Calculated properties

PtPdZnGa (P4mm)
functional: DFT-LDA
heat of formation: -0.63 eV per atom

monoclinic LiSe₈ (Cm)
functional: DFT (PBEsol)
heat of formation: -0.04 eV per atom